First-principles data

transition-state theory on RPBE//r2SCAN+rVV10 predicts that the reaction H* + H* → H2(g) (recombinative desorption) at neighbouring atoms of two dimers in one row (Si-H and Si-H) on H-covered Si(001)-2×1, with one P atom just under the site (2.36 nm² slab cell) (remark: r2SCAN+rVV10 missed its lab check on barriers) has a lg(k/s⁻¹) at 400 °C of 3.0, a lg(k/s⁻¹) at 600 °C of 5.5, a lg(k/s⁻¹) at 800 °C of 7.0 and a lg(k/s⁻¹) at 1000 °C of 8.0.

harmonic transition-state theory on RPBE//rev-vdW-DF2 predicts that the reaction CH3CH* → CH2CH* + H* on Sc/Si-terminated ScSi(010) (axes c < a < b) has a decadic logarithm of the forward rate coefficient in s⁻¹ at 200 °C of 8.5, a decadic logarithm of the forward rate coefficient in s⁻¹ at 300 °C of 9.2, a decadic logarithm of the forward rate coefficient in s⁻¹ at 400 °C of 9.6 and a log10 of the site-normalized backward rate constant in s⁻¹ at unit coverages, 300 °C of 5.0.

r2SCAN+rVV10 predicts that the reaction O-H* + Ru(PhEt)(Et-chd) → O-Ru(Et-chd)(PhEt·H)* (Ru(PhEt)(Et-chd) = (1-ethyl-1,4-cyclohexadiene)(ethylbenzene)ruthenium) on a-SiO<sub>2</sub> (4.1 OH/nm²) (lateral cell area: 1.45 nm²) (remark: not checked against measurements; one patch of a glass that a learned potential made; the slab has a lower form) has an E(adsorbed products) − E(separated reactants) of -0.92 eV.

PBE0-D3(BJ)/SMD//B3LYP-D4 predicts that the aqueous cleavage of the W-O bond of WO2(OH)-OWO2OH (a cluster model of WO3) by F⁻ (3 further explicit waters, etchant at 1 mol/L, a path on which the metal first binds the new group) (remark: this method missed its lab check; includes the metal's uptake of water; the metal may hold too few waters; forms with a further bridge, which can be much lower, were left out) has a Gibbs energy change ΔG for forming the prereaction complex from the separated reactants at 25 °C of -46.9 kJ/mol, a Gibbs energy of activation for TS1 measured from the separated reactants (W-F formation and H transfer, 25 °C) of -18.9 kJ/mol, a ΔG for forming the first intermediate, with the bond unbroken and a new non-water ligand on the metal, from the separate reactants at 25 °C of -59.6 kJ/mol, a G(TS2) − G(separated reactants) for H transfer at 25 °C of -35.2 kJ/mol, a second-intermediate free energy referenced to the free reactants (bond not yet broken, entering group other than water bonded to the metal, 25 °C) of -38.1 kJ/mol and a Gibbs free energy change from the isolated reactants to transition state 3 (tungsten–oxygen bond scission) at 25 °C of -26.4 kJ/mol.

PBEsol ΔSCF on r2SCAN+rVV10 geometries predicts that a surface Ru atom (bonded to 6 Al and 4 Ru, and to Ti of the adsorbate; level with the adsorbate-free surface's top heavy atom) beside reacted TiBr4 (split into Br3Ti (on Al and Ru) and Br (on Ru)) on bare RuAl(110) (coverage 1.00 per nm²) (remark: its lab check passed, but had no case like this; other products may be lower) has a ΔE<sub>B</sub>(Ru 3d5/2) relative to the substrate line of 0.46 eV.

r2SCAN+rVV10 gives the reaction O-[C3H9Si]* + GaCl3 → O-GaCl2* + [C3H9Si]Cl at a full inhibitor layer of (dimethylamino)trimethylsilane (bound by SiMe3(NMe2) + H* → SiC3H9* + C2H7N; 2.7 per nm²), less one molecule per cell, on amorphous Al2O3 with 7.2 OH per nm² (1.11 nm² cell) (remark: one patch of a glass that a learned potential made; the slab has a lower form) an atoms-in-molecules (AIM) charge of the reacting O atom at the transition state of -1.49 e, an atoms-in-molecules (AIM) charge of the reacting Si atom at the transition state of 2.91 e, an atoms-in-molecules (AIM) charge of the reacting Ga atom at the transition state of 1.74 e and an atoms-in-molecules (AIM) charge of the reacting Cl atom at the transition state of -0.67 e.

GGA-PBEsol gives substitutional Ag solute on the Ru site at the core of a basal-slip ⟨a⟩ edge dislocation in hexagonal Ru (P6<sub>3</sub>/mmc) (dislocation with 1/3⟨11-20⟩ Burgers vector on the (0001) slip plane, line parallel to ⟨1-100⟩, supercell length 9.3 Å per defect along the line) (remark: the same calculation in r2SCAN missed its lab check in other metals) a segregation energy to the dislocation, sign chosen so that positive means attraction of 1.53 eV.

LAK gives MnP-type PtSi (remark: not checked against measurements; the lattice has imaginary phonons at 295 K in one or more functionals) an areal ballistic conductance for transport normal to the (001) plane of 0.398 ×10¹⁵ S/m², an areal ballistic conductance for transport normal to the (100) plane of 0.460 ×10¹⁵ S/m², an areal ballistic conductance for transport normal to the (010) plane of 0.426 ×10¹⁵ S/m², an areal ballistic conductance for transport normal to the (110) plane of 0.436 ×10¹⁵ S/m², an areal ballistic conductance for transport normal to the (101) plane of 0.456 ×10¹⁵ S/m² and an areal ballistic conductance for transport normal to the (011) plane of 0.435 ×10¹⁵ S/m².